Computed values

Crystal  Case  Functional  Mean bond length from Sn to F [Å]  Mean bond length from Sn to water [Å]  Number of hydrogen bonds donated to the outer waters  Number of hydrogen bonds accepted from the outer waters
[SnF$_3$(H$_2$O)$_3$]+ in aqueous media  octahedral, singlet  B3LYP-D4/C-PCM with 12 explicit outer waters  1.994  2.101  6  3